- rutile TiO2/HfO2 (100) superlattice, 3 and 1 cation planes in turn, stress-free, space group P2, the ideal rutile cell's axes, single domain at 0 K and fixed strain: GGA-PBEsol (remark: the same calculation in r2SCAN+rVV10 missed its lab check; the cell is polar, so this may be a frozen ferroelectric's response; undoped rutile TiO2 comes out much too soft) mean static relative permittivity 68.7, ε⊥(ω = 0) normal to the layers 63.9, static relative permittivity along the a axis 63.9, static permittivity εb 72.2, c-axis static dielectric constant 70.1
- tetragonal (P42/nmc) HfO2 with Gd on 12.5% of the cation sites and compensating vacancies on 3.12% of the O sites, clamped to the polar phase's (001) plane at 0% biaxial strain, in its own lowest orientation, one quasi-random Hf28Gd4O62 cell: LDA (remark: the same calculation in r2SCAN+rVV10 missed its lab check; the tetragonal cell is distorted, and is tetragonal only on average) one third of the trace of the static dielectric tensor at fixed strain 26.6, strain-clamped static relative permittivity normal to the film, fourfold axis perpendicular to the film normal 29.8, lowest principal low-frequency permittivity at constant strain, electronic plus ionic 22.0, median principal value of the static relative permittivity tensor, constant strain 27.2, ε_max^S (static, largest principal value) 30.5
- charge-compensated La/Ti co-doped polar orthorhombic HfO2 (Pca2_1) with La on 12.5% and Ti on 6.25% of cation sites and vacancies on 3.12% of O sites, stress-free, Hf26La4Ti2O62 SQS supercell, one configuration: GGA-PBEsol (remark: the polar phase is strongly distorted) one third of the trace of the static dielectric tensor at fixed strain 27.4, static dielectric tensor component ε11 at fixed strain, with 1 along the long axis a 22.9, static dielectric constant along b at fixed strain 28.5, κ along the polar axis c (static, fixed strain) 30.9
- P21/c monoclinic phase of Hf0.5Zr0.5O2 with Al dopants at 6.25% of cation sites and charge-neutralizing O vacancies at 1.56% of sites, polar-phase (001) in-plane lattice, ε∥ = -1%, this phase in its lowest-energy epitaxial orientation, single quasirandom Hf15Zr15Al2O63 supercell: r²SCAN+rVV10 (remark: not checked against measurements) one third of the trace of the static dielectric tensor at fixed strain 17.9, ε⊥ at constant strain (long axis ∥ film normal, twofold axis in the film plane) 15.5, average high-frequency dielectric constant ε∞ 4.65, lowest principal low-frequency permittivity at constant strain, electronic plus ionic 15.0, median principal value of the static relative permittivity tensor, constant strain 18.8, ε_max^S (static, largest principal value) 19.8
- tetragonal ZrO2:Ti (P42/nmc, Ti at 12.5% of cations), stress-free, Zr28Ti4O64 SQS supercell, one configuration: HSE (remark: the same calculation in r2SCAN+rVV10 missed its lab check; the tetragonal cell is distorted, and is tetragonal only on average) one third of the trace of the static dielectric tensor at fixed strain 52.4, lowest principal low-frequency permittivity at constant strain, electronic plus ionic 19.6, median principal value of the static relative permittivity tensor, constant strain 63.7, ε_max^S (static, largest principal value) 74.0
- polar orthorhombic (Pca21) HfO2 with La on 12.5% of the cation sites and Nb on 12.5% of the cation sites, stress-free, one quasi-random Hf24La4Nb4O64 cell: GGA-PBEsol one third of the trace of the static dielectric tensor at fixed strain 30.7, static dielectric tensor component ε11 at fixed strain, with 1 along the long axis a 24.0, static dielectric constant along b at fixed strain 31.1, κ along the polar axis c (static, fixed strain) 37.0
- TiO2 in its rutile form, (001) film clamped to the lattice of SnO2, space group I-4, the ideal rutile cell's axes a ≤ b, single domain at 0 K and fixed strain: LDA (remark: the same calculation in r2SCAN+rVV10 missed its lab check; undoped rutile TiO2 comes out much too soft) mean static relative permittivity 124, static dielectric constant perpendicular to the film 185, static relative permittivity along the a axis 92.6, static permittivity εb 92.6, c-axis static dielectric constant 185
- ZrO2 in the tetragonal P42/nmc structure with Ca replacing 3.12% of the cations, charge-balanced by vacancies on 1.56% of the O sites, polar-phase (111) in-plane lattice, ε∥ = -1%, this phase in its lowest-energy epitaxial orientation, single quasirandom Zr31CaO63 supercell: LDA (remark: the same calculation in r2SCAN+rVV10 missed its lab check) one third of the trace of the static dielectric tensor at fixed strain 39.0, clamped out-of-plane static dielectric constant, with the fourfold axis tilted about 55° from the normal 43.6, lowest principal low-frequency permittivity at constant strain, electronic plus ionic 21.6, median principal value of the static relative permittivity tensor, constant strain 40.6, ε_max^S (static, largest principal value) 54.7
- ZrO2, polar orthorhombic phase (Pca21), (001) film, εxx = εyy = -1%: GGA-PBEsol (remark: not checked against measurements) one third of the trace of the static dielectric tensor at fixed strain 25.4, εzz^S (static, z along the film normal) 26.8, average high-frequency dielectric constant ε∞ 5.53, static dielectric tensor component ε11 at fixed strain, with 1 along the long axis a 21.9, static dielectric constant along b at fixed strain 27.4, κ along the polar axis c (static, fixed strain) 26.8
- tetragonal Hf0.5Zr0.5O2:Ce (P42/nmc, Ce at 6.25% of cations), polar-phase (111) in-plane lattice, ε∥ = 0%, this phase in its lowest-energy epitaxial orientation, single quasirandom Hf15Zr15Ce2O64 supercell: r²SCAN (remark: the same calculation in r2SCAN+rVV10 missed its lab check; functionals disagree widely) one third of the trace of the static dielectric tensor at fixed strain 79.5, clamped out-of-plane static dielectric constant, with the fourfold axis tilted about 55° from the normal 88.5, lowest principal low-frequency permittivity at constant strain, electronic plus ionic 19.0, median principal value of the static relative permittivity tensor, constant strain 93.2, ε_max^S (static, largest principal value) 126.5
- rutile TiO2 with 2 Sc for Ti and 1 O vacancy in 8 formula units, lowest arrangement found, (101) film clamped to the lattice of IrO2, space group P1, the ideal rutile cell's axes, single domain at 0 K and fixed strain: GGA-PBEsol (remark: the same calculation in r2SCAN+rVV10 missed its lab check; undoped rutile TiO2 comes out much too soft) mean static relative permittivity 38.3, static dielectric constant perpendicular to the film 44.5, static relative permittivity along the a axis 37.7, static permittivity εb 34.9, c-axis static dielectric constant 42.4
- rock-salt-structured MgO with Mg-site Be substitution (1 in 16 f.u.), (001) film at +1% biaxial strain, space group Cm, pseudocubic axes a ≤ b, single domain at 0 K and fixed strain: LDA (remark: the same calculation in r2SCAN+rVV10 missed its lab check; r2SCAN+rVV10 misses the rise in permittivity seen in real (Be,Mg)O films) mean static relative permittivity 10.2, static dielectric constant perpendicular to the film 9.29, static relative permittivity along the a axis 10.7, static permittivity εb 10.7, c-axis static dielectric constant 9.29
- polar orthorhombic HfO2 (space group 29) with cation-site Mg at 3.12% and compensating O vacancies on 1.56% of the O sublattice, (111) epitaxial film, +1% biaxial strain, alloy modeled by one Hf31MgO63 SQS: LDA (remark: not checked against measurements) one third of the trace of the static dielectric tensor at fixed strain 21.8, εzz^S (static, z along the film normal) 21.4, average high-frequency dielectric constant ε∞ 5.07, static dielectric tensor component ε11 at fixed strain, with 1 along the long axis a 19.3, static dielectric constant along b at fixed strain 23.9, κ along the polar axis c (static, fixed strain) 22.2
- monoclinic (P21/c) HfO2 with Sr on 3.12% of the cation sites and compensating vacancies on 1.56% of the O sites, clamped to the polar phase's (111) plane at 0% biaxial strain, in its own lowest orientation, one quasi-random Hf31SrO63 cell: GGA-PBEsol (remark: not checked against measurements; the monoclinic phase is strongly distorted) one third of the trace of the static dielectric tensor at fixed strain 25.9, εr,⊥ (static, clamped), long axis ~55° and twofold axis ~55° to the film's normal, normal within its acute angle 21.2, average high-frequency dielectric constant ε∞ 4.88, lowest principal low-frequency permittivity at constant strain, electronic plus ionic 16.3, median principal value of the static relative permittivity tensor, constant strain 23.1, ε_max^S (static, largest principal value) 38.3
- TiO2 in its rutile form, (001) film at +1% biaxial strain, space group I212121, the ideal rutile cell's axes a ≤ b, single domain at 0 K and fixed strain: r²SCAN+rVV10 with PBEsol's Born charges and ε∞ (remark: this method missed its lab check; its symmetry isn't settled; undoped rutile TiO2 comes out much too soft) mean static relative permittivity 288, static dielectric constant perpendicular to the film 407, static relative permittivity along the a axis 228, static permittivity εb 228, c-axis static dielectric constant 407
- HfO2:La,Sc (P21/c monoclinic), La on 3.12% and Sc on 3.12% of cation sites, compensating vacancies on 1.56% of O sites, stress-free, Hf30LaScO63 SQS supercell, one configuration: r²SCAN+rVV10 one third of the trace of the static dielectric tensor at fixed strain 17.7, lowest principal low-frequency permittivity at constant strain, electronic plus ionic 14.9, median principal value of the static relative permittivity tensor, constant strain 18.6, ε_max^S (static, largest principal value) 19.6
- Ce-doped m-ZrO2 (P21/c), 3.12 cat% Ce, stress-free, Zr31CeO64 SQS supercell, one configuration: r²SCAN+rVV10 one third of the trace of the static dielectric tensor at fixed strain 20.2, lowest principal low-frequency permittivity at constant strain, electronic plus ionic 16.6, median principal value of the static relative permittivity tensor, constant strain 21.2, ε_max^S (static, largest principal value) 22.9
- P21/c monoclinic phase of Hf0.5Zr0.5O2 with Y dopants at 6.25% of cation sites and charge-neutralizing O vacancies at 1.56% of sites, polar-phase (001) in-plane lattice, ε∥ = -1%, this phase in its lowest-energy epitaxial orientation, single quasirandom Hf15Zr15Y2O63 supercell: r²SCAN (remark: not checked against measurements) one third of the trace of the static dielectric tensor at fixed strain 18.0, ε⊥ at constant strain (long axis ∥ film normal, twofold axis in the film plane) 15.7, average high-frequency dielectric constant ε∞ 4.64, lowest principal low-frequency permittivity at constant strain, electronic plus ionic 15.3, median principal value of the static relative permittivity tensor, constant strain 19.0, ε_max^S (static, largest principal value) 19.5
- polar orthorhombic (Pca21) ZrO2 with Ce on 6.25% of the cation sites, (001) epitaxial film, +1% biaxial strain, alloy modeled by one Zr30Ce2O64 SQS: r²SCAN+rVV10 (remark: not checked against measurements) one third of the trace of the static dielectric tensor at fixed strain 27.5, εzz^S (static, z along the film normal) 29.6, average high-frequency dielectric constant ε∞ 5.19, static dielectric tensor component ε11 at fixed strain, with 1 along the long axis a 23.0, static dielectric constant along b at fixed strain 29.9, κ along the polar axis c (static, fixed strain) 29.6
- P21/c monoclinic phase of HfO2 with Al dopants at 6.25% of cation sites and charge-neutralizing O vacancies at 1.56% of sites, polar-phase (111) in-plane lattice, ε∥ = -2%, this phase in its lowest-energy epitaxial orientation, single quasirandom Hf30Al2O63 supercell: LDA (remark: not checked against measurements; the monoclinic phase is strongly distorted) one third of the trace of the static dielectric tensor at fixed strain 20.1, εr,⊥ (static, clamped), long axis ~55° and twofold axis ~55° to the film's normal, normal within its acute angle 19.0, average high-frequency dielectric constant ε∞ 4.87, lowest principal low-frequency permittivity at constant strain, electronic plus ionic 14.8, median principal value of the static relative permittivity tensor, constant strain 19.7, ε_max^S (static, largest principal value) 25.7
- SrTiO3 in the perovskite structure with 1 La and 1 Al substituting for Sr and Ti, respectively, per 4 f.u., lowest arrangement found, (110) film clamped to the lattice of SrRuO3, space group P1, pseudocubic axes a ≤ b, single domain at 0 K and fixed strain: GGA-PBEsol (remark: the same calculation in r2SCAN+rVV10 missed its lab check; functionals disagree on how polar it is; for one orientation of the dopants; the cell is polar, so this may be a frozen ferroelectric's response; omits the quantum motion that keeps real SrTiO3 non-polar) mean static relative permittivity 122, static dielectric constant perpendicular to the film 111, static relative permittivity along the a axis 143, static permittivity εb 140, c-axis static dielectric constant 82.6
- P21/c monoclinic phase of ZrO2 with Y dopants on 6.25% of cation sites and Nb co-dopants on 6.25%, polar-phase (001) in-plane lattice, ε∥ = -2%, this phase in its lowest-energy epitaxial orientation, single quasirandom Zr28Y2Nb2O64 supercell: r²SCAN+rVV10 (remark: not checked against measurements) one third of the trace of the static dielectric tensor at fixed strain 19.5, ε⊥ at constant strain (long axis ∥ film normal, twofold axis in the film plane) 16.4, average high-frequency dielectric constant ε∞ 4.96, lowest principal low-frequency permittivity at constant strain, electronic plus ionic 16.1, median principal value of the static relative permittivity tensor, constant strain 20.7, ε_max^S (static, largest principal value) 21.6
- HfO2:Gd,Sc (P21/c monoclinic), Gd on 3.12% and Sc on 3.12% of cation sites, compensating vacancies on 1.56% of O sites, stress-free, Hf30GdScO63 SQS supercell, one configuration: GGA-PBEsol one third of the trace of the static dielectric tensor at fixed strain 18.1, lowest principal low-frequency permittivity at constant strain, electronic plus ionic 15.1, median principal value of the static relative permittivity tensor, constant strain 18.8, ε_max^S (static, largest principal value) 20.4
- perovskite SrTiO3 with 1 Zr for Ti in 4 formula units, (001) film clamped to the lattice of LaNiO3, space group P4, pseudocubic axes a ≤ b, single domain at 0 K and fixed strain: LDA (remark: the same calculation in r2SCAN+rVV10 missed its lab check; for one orientation of the dopants; the cell is polar, so this may be a frozen ferroelectric's response; omits the quantum motion that keeps real SrTiO3 non-polar) mean static relative permittivity 46.4, static dielectric constant perpendicular to the film 41.2, static relative permittivity along the a axis 49.0, static permittivity εb 49.0, c-axis static dielectric constant 41.2
- ZrO2 in the tetragonal P42/nmc structure with Al replacing 6.25% of the cations, charge-balanced by vacancies on 1.56% of the O sites, polar-phase (111) in-plane lattice, ε∥ = +3%, this phase in its lowest-energy epitaxial orientation, single quasirandom Zr30Al2O63 supercell: LDA (remark: the same calculation in r2SCAN+rVV10 missed its lab check; the tetragonal cell is distorted, and is tetragonal only on average) one third of the trace of the static dielectric tensor at fixed strain 38.1, clamped out-of-plane static dielectric constant, with the fourfold axis tilted about 55° from the normal 27.0, lowest principal low-frequency permittivity at constant strain, electronic plus ionic 19.8, median principal value of the static relative permittivity tensor, constant strain 32.4, ε_max^S (static, largest principal value) 62.1
- polar orthorhombic Hf0.5Zr0.5O2 (space group 29) with cation-site Sc at 6.25% and compensating O vacancies on 1.56% of the O sublattice, (001) epitaxial film, -1% biaxial strain, alloy modeled by one Hf15Zr15Sc2O63 SQS: LDA (remark: not checked against measurements) one third of the trace of the static dielectric tensor at fixed strain 22.0, εzz^S (static, z along the film normal) 23.6, average high-frequency dielectric constant ε∞ 5.28, static dielectric tensor component ε11 at fixed strain, with 1 along the long axis a 19.2, static dielectric constant along b at fixed strain 23.2, κ along the polar axis c (static, fixed strain) 23.6
- monoclinic (P21/c) ZrO2 with Ti on 12.5% of the cation sites, clamped to the polar phase's (111) plane at -2% biaxial strain, in its own lowest orientation, one quasi-random Zr28Ti4O64 cell: GGA-PBEsol (remark: not checked against measurements; the monoclinic phase is strongly distorted) one third of the trace of the static dielectric tensor at fixed strain 33.9, εr,⊥ (static, clamped), long axis ~55° and twofold axis ~55° to the film's normal, normal within its acute angle 35.1, average high-frequency dielectric constant ε∞ 5.52, lowest principal low-frequency permittivity at constant strain, electronic plus ionic 18.3, median principal value of the static relative permittivity tensor, constant strain 30.0, ε_max^S (static, largest principal value) 53.4
- Ti-doped m-HfO2 (P21/c), 12.5 cat% Ti, polar-phase (001) in-plane lattice, ε∥ = 0%, this phase in its lowest-energy epitaxial orientation, single quasirandom Hf28Ti4O64 supercell: GGA-PBEsol (remark: not checked against measurements) one third of the trace of the static dielectric tensor at fixed strain 20.7, ε⊥ at constant strain (long axis ∥ film normal, twofold axis in the film plane) 16.6, average high-frequency dielectric constant ε∞ 5.27, lowest principal low-frequency permittivity at constant strain, electronic plus ionic 16.1, median principal value of the static relative permittivity tensor, constant strain 22.6, ε_max^S (static, largest principal value) 23.5
- polar orthorhombic (Pca21) Hf0.5Zr0.5O2 with Gd on 6.25% of the cation sites and compensating vacancies on 1.56% of the O sites, stress-free, one quasi-random Hf15Zr15Gd2O63 cell: GGA-PBEsol one third of the trace of the static dielectric tensor at fixed strain 24.4, static dielectric tensor component ε11 at fixed strain, with 1 along the long axis a 21.2, static dielectric constant along b at fixed strain 26.1, κ along the polar axis c (static, fixed strain) 25.8
- Ruddlesden-Popper Sr2TiO4 with 2 La for Sr and 2 Sc for Ti in 4 formula units, lowest arrangement found, stress-free, space group Pc, the ideal Ruddlesden-Popper cell's axes a ≤ b, single domain at 0 K and fixed strain: LDA (remark: the same calculation in r2SCAN+rVV10 missed its lab check) mean static relative permittivity 25.2, static relative permittivity along the a axis 28.2, static permittivity εb 28.2, c-axis static dielectric constant 19.2
- anatase TiO2 with 1 Hf for Ti in 8 formula units, (101) film at 0% biaxial strain, space group P-42m, the ideal anatase cell's axes, single domain at 0 K and fixed strain: GGA-PBEsol (remark: the same calculation in r2SCAN+rVV10 missed its lab check) mean static relative permittivity 65.6, static dielectric constant perpendicular to the film 77.4, static relative permittivity along the a axis 85.1, static permittivity εb 85.1, c-axis static dielectric constant 26.6
- polar orthorhombic HfO2 (space group 29) with cation-site Sc at 12.5% and compensating O vacancies on 3.12% of the O sublattice, (111) epitaxial film, -2% biaxial strain, alloy modeled by one Hf28Sc4O62 SQS: GGA-PBEsol (remark: not checked against measurements) one third of the trace of the static dielectric tensor at fixed strain 22.7, εzz^S (static, z along the film normal) 23.8, average high-frequency dielectric constant ε∞ 5.08, static dielectric tensor component ε11 at fixed strain, with 1 along the long axis a 19.7, static dielectric constant along b at fixed strain 22.6, κ along the polar axis c (static, fixed strain) 25.7